First-principles data

* LaGaIn2O6 (R-3): DFT-HSE06 calculated smallest direct gap 4.163 eV, polycrystalline shear modulus in the Voigt-Reuss-Hill approximation 60.78 GPa, Young's modulus E in the Hill approximation 158.5 GPa, elastic modulus C11 258.7 GPa, elastic modulus C12 108.6 GPa, elastic modulus C13 69.85 GPa
* Li2AlGaI8 (C2), -1.5% uniaxial strain along [001]: DD-PBE0 calculated smallest direct gap 4.866 eV
* Hg2PI2 (P-1): DD-PBE0 calculated smallest direct gap 2.374 eV
* La2S2Se (Immm): DFT-HSE06 calculated smallest direct gap 3.093 eV
* In5AlSb6 (P3m1): HISS calculated smallest direct gap 0.989 eV
* CaTlSbBr2Cl4 (C2), +3% uniaxial deformation along [001], cell otherwise fixed: DD-r²SCANH calculated smallest direct gap 4.993 eV
* HgPbS2 (P-4m2), pressure: 0.5 GPa: DFT-PBEsol calculated smallest direct gap 0.934 eV
* ScIn3Se6 (R3m): r²SCAN0 calculated smallest direct gap 2.264 eV